Computed values

[HSE06 on r2SCAN geometries] GaAlAs2 (P-4m2) with Mg on 12.5% of the Al sites (1.4×10²¹ cm⁻³), ordered alloy, periodic array of neutral dopants, at the undoped r2SCAN lattice, no spin-orbit coupling (remark: not checked against measurements): Ω_cell × rms hole–dopant matrix element M_kk′ for k and k′ 0.78 Å⁻¹ apart at 0.23 eV from the band edge = 68 eV Å³
[LAK on r2SCAN geometries] ZnTe (F-43m) with P on 1.56% of the Te sites (2.8×10²⁰ cm⁻³), periodic array of neutral dopants, at the undoped r2SCAN+rVV10 lattice, no spin-orbit coupling (remark: not checked against measurements): Ω_cell × rms hole–dopant matrix element M_kk′ for k and k′ 0.45 Å⁻¹ apart at 0.14 eV from the band edge = 19 eV Å³
[LAK on r2SCAN geometries] SiGe (F-43m) with Mg on 6.25% of the Ge sites (1.5×10²¹ cm⁻³), ordered alloy, periodic array of neutral dopants, at the undoped r2SCAN lattice, no spin-orbit coupling (remark: not checked against measurements): Ω_cell × rms hole–dopant matrix element M_kk′ for k and k′ 0.80 Å⁻¹ apart at 0.36 eV from the band edge = 220 eV Å³
[r2SCAN] InAlP2 (P-4m2) with Cd on 3.12% of the In sites (3.4×10²⁰ cm⁻³), ordered alloy, periodic array of neutral dopants, at the undoped r2SCAN lattice, no spin-orbit coupling (remark: not checked against measurements): Ω_cell × rms hole–dopant matrix element M_kk′ for k and k′ 0.48 Å⁻¹ apart at 0.17 eV from the band edge = 200 eV Å³
[r2SCAN] AlP (F-43m) with C replacing 3.12% of the P atoms (7.6×10²⁰ cm⁻³), periodic array of neutral dopants, at the undoped r2SCAN lattice, no spin-orbit coupling (remark: not checked against measurements): Ω_cell × rms hole–dopant matrix element M_kk′ for k and k′ 0.57 Å⁻¹ apart at 0.15 eV from the band edge = 34 eV Å³
[LAK on r2SCAN geometries] InSb (F-43m) with Zn replacing 6.25% of the In atoms (9.0×10²⁰ cm⁻³), periodic array of neutral dopants, at the undoped r2SCAN+rVV10 lattice, no spin-orbit coupling (remark: not checked against measurements): Ω_cell × rms hole–dopant matrix element M_kk′ for k and k′ 0.68 Å⁻¹ apart at 0.27 eV from the band edge = 41 eV Å³
[TASK on r2SCAN geometries] InSb (F-43m) with Mg replacing 6.25% of the In atoms (9.0×10²⁰ cm⁻³), periodic array of neutral dopants, at the undoped r2SCAN+rVV10 lattice, no spin-orbit coupling (remark: not checked against measurements): Ω_cell × rms hole–dopant matrix element M_kk′ for k and k′ 0.68 Å⁻¹ apart at 0.27 eV from the band edge = 28 eV Å³
[LAK on r2SCAN geometries] BAs (F-43m) with Ge on 6.25% of the As sites (2.3×10²¹ cm⁻³), periodic array of neutral dopants, at the undoped r2SCAN lattice, no spin-orbit coupling (remark: not checked against measurements): Ω_cell × rms hole–dopant matrix element M_kk′ for k and k′ 0.93 Å⁻¹ apart at 0.52 eV from the band edge = 78 eV Å³
[TASK on r2SCAN geometries] BAs (F-43m) with Be on 3.12% of the B sites (1.1×10²¹ cm⁻³), periodic array of neutral dopants, at the undoped r2SCAN lattice, no spin-orbit coupling (remark: not checked against measurements): Ω_cell × rms hole–dopant matrix element M_kk′ for k and k′ 0.66 Å⁻¹ apart at 0.48 eV from the band edge = 57 eV Å³
[LAK on r2SCAN+rVV10 geometries] γ-InSe (R3m) with As on 3.12% of the Se sites (5.3×10²⁰ cm⁻³), bulk layered crystal, periodic array of neutral dopants, site beside 3 In (in its layer's lower half, along z), at the undoped r2SCAN+rVV10 lattice, site symmetry 3m, no spin-orbit coupling (remark: not checked against measurements; another form is close in energy, and other methods may prefer it): Ω_cell × rms hole–dopant matrix element M_kk′ for k and k′ 0.52 Å⁻¹ apart at 0.36 eV from the band edge = 240 eV Å³
[TASK on r2SCAN geometries] GaP (F-43m) with Ge replacing 3.12% of the P atoms (7.7×10²⁰ cm⁻³), periodic array of neutral dopants, at the undoped r2SCAN lattice, no spin-orbit coupling (remark: not checked against measurements): Ω_cell × rms hole–dopant matrix element M_kk′ for k and k′ 0.58 Å⁻¹ apart at 0.27 eV from the band edge = 130 eV Å³
[LAK on r2SCAN geometries] InSb (F-43m) with Si replacing 6.25% of the Sb atoms (9.0×10²⁰ cm⁻³), periodic array of neutral dopants, at the undoped r2SCAN+rVV10 lattice, no spin-orbit coupling (remark: not checked against measurements): Ω_cell × rms hole–dopant matrix element M_kk′ for k and k′ 0.68 Å⁻¹ apart at 0.27 eV from the band edge = 30 eV Å³